Simulation summary

Mo2Se3Te (P-6m2, hexagonal), P3m1 atomic arrangement with 15% mixed pairs; DFT-HSE06 (remark: doubtful: it includes the strain energy of another functional's geometry); relative energy vs. the P3m1 ordering with 6% heteroatomic pairs 1.239 meV/atom